DFT results

am-InGaZnO$_{4}$, Ga atom (bonded to 4 O; 2.69 Å from the defect) at interstitial H (charge -1; as H on metal; nearest metals Ga at 1.8 Å, In at 1.9 Å, Ga at 2.7 Å, Zn at 3.0 Å and In at 3.1 Å) by LAK on r²SCAN geometries (remark: such values missed their lab check; a learned potential made the glass; usually not the lowest form at this charge; the sign means little, as η is near 1) → quadrupole coupling C_Q of ⁷¹Ga 19.2 MHz